According to r²SCAN, La$_{5}$RuSn$_{3}$ (space group P6$_{3}$/mcm) (remark: the crystal is unstable) has a −ΔE$_{rxn}$ for H$_{2}$ uptake of 2.05 eV per molecule.

According to r²SCAN, La$_{3}$RuPb (space group Cmcm) (remark: the crystal is unstable) has a −ΔE$_{rxn}$ for H$_{2}$ uptake of 1.85 eV per molecule.